* wurtzite Zn0.67Mg0.33O with Na on 8.33% of the cation sites and compensating vacancies on 4.17% of the O sites, stress-free, one quasi-random Zn28Mg16Na4O46 cell: r²SCAN+rVV10 average Born dynamical charge of O transverse to the c axis -1.93 e, mean Z*33 of O (3 ∥ c) -2.00 e